Compound; Space group; System; Functional; Remark; Result
Cr5Mn; #65; -; r2SCAN meta-GGA; doubtful: two programs disagree under PBEsol; "density of states within about 0.4 eV of the Fermi level 0.518 states/eV per atom; largest spin moment on one atom 3.554 μB"
TiNiIn; #189; -; DFT (PBEsol); -; "density of states within about 0.4 eV of the Fermi level 0.731 states/eV per atom; shear modulus (Hill average) 51.42 GPa; Young's modulus (Hill average) 137.4 GPa; elastic constant C11 209.2 GPa; elastic constant C12 114.1 GPa; elastic constant C13 123.1 GPa"
CaAuAgSi2; #22; -; vdW-DF2; -; density of states within about 0.4 eV of the Fermi level 0.319 states/eV per atom
TaIn2; P4/mmm; -; rev-vdW-DF2; -; density of states within about 0.4 eV of the Fermi level 0.409 states/eV per atom
Hf5FeS6; #162; -; DFT (PBEsol); not the ground state; "density of states within about 0.4 eV of the Fermi level 0.513 states/eV per atom; spin polarisation near the Fermi level 5.42 %; shear modulus (Hill average) 85.35 GPa; Young's modulus (Hill average) 215.6 GPa; highest zone-centre vibration of the computed cell 355.0 cm⁻¹; largest spin moment on one atom 2.777 μB"
MoPt3Zn2; P4/mmm; -; DFT-LDA; -; density of states within about 0.4 eV of the Fermi level 0.435 states/eV per atom
CaLaZnIn; #44; -; HSE06 hybrid DFT; -; density of states within about 0.4 eV of the Fermi level 0.412 states/eV per atom
PdAuNi2Sn8; #139; -; DFT (PBEsol); -; "density of states within about 0.4 eV of the Fermi level 0.431 states/eV per atom; highest zone-centre vibration of the computed cell 174.8 cm⁻¹; energy of mixing from PdNiSn4 and AuNiSn4 in the P4/mmm structure 1.838 meV/atom"
NiAs-type NiTe; P63/mmc; -; DFT-LDA; -; density of states within about 0.4 eV of the Fermi level 0.644 states/eV per atom
ordered Ta0.5Nb0.5Ru; #74; -; HSE06 hybrid DFT; -; "density of states within about 0.4 eV of the Fermi level 0.653 states/eV per atom; highest zone-centre vibration of the computed cell 240.6 cm⁻¹; energy of mixing from TaRu and NbRu in the Cmmm structure 0.612 meV/atom"
Ti2Co; #140; -; HSE06 hybrid DFT; -; "density of states within about 0.4 eV of the Fermi level 0.709 states/eV per atom; highest zone-centre vibration of the computed cell 320.5 cm⁻¹"
Sr2Cu3O5; #65; -; HISS+SOC; -; density of states within about 0.4 eV of the Fermi level 0.205 states/eV per atom
Hf3TiSe5Te3; P3m1; at 2 GPa; BEEF-vdW; -; density of states within about 0.4 eV of the Fermi level 0.316 states/eV per atom
MgCuZnCdSe4; #82; -; r2SCAN+D3(BJ); -; density of states within about 0.4 eV of the Fermi level 0.604 states/eV per atom
La4Zn4Ge2InSn; #44; -; TM; -; density of states within about 0.4 eV of the Fermi level 0.716 states/eV per atom
ZnAs2; #164; -; r2SCAN meta-GGA; doubtful; density of states within about 0.4 eV of the Fermi level 0.381 states/eV per atom
Ca8SnGeP2; #139; under an applied pressure of 2 GPa; DFT-LDA; -; density of states within about 0.4 eV of the Fermi level 0.383 states/eV per atom
Sc3ZnAl2; #123; -; WC; -; density of states within about 0.4 eV of the Fermi level 0.596 states/eV per atom
W2TiMoTe8; #187; +1.5% axial strain in the [11-20] direction; r2SCAN+SOC; -; density of states within about 0.4 eV of the Fermi level 0.217 states/eV per atom
GeSi5C5Sn; #156; (0001) biaxial strain, ε = +0.8%; DFT (PBEsol); -; "density of states within about 0.4 eV of the Fermi level 0.121 states/eV per atom; energy relative to the unstrained cell 1.910 meV/atom; mean in-plane stress, positive in tension 2.727 GPa"
Sr4Pd4Sb3As; #44; -; HSE06 hybrid DFT; doubtful; density of states within about 0.4 eV of the Fermi level 0.447 states/eV per atom
Ti3Sb; #223; -; r2SCAN+SOC; -; density of states within about 0.4 eV of the Fermi level 1.402 states/eV per atom
AuPd; #51; constrained to the AuAg lattice; WC; -; density of states within about 0.4 eV of the Fermi level 0.976 states/eV per atom
Os3RuSe8; #148; -; DFT (PBEsol); -; "density of states within about 0.4 eV of the Fermi level 0.444 states/eV per atom; shear modulus (Hill average) 111.8 GPa; Young's modulus (Hill average) 276.8 GPa; highest zone-centre vibration of the computed cell 274.6 cm⁻¹; energy of mixing from RuSe2 and OsSe2 in the Pa-3 structure -0.843 meV/atom; Poisson's ratio (Hill average) 0.238"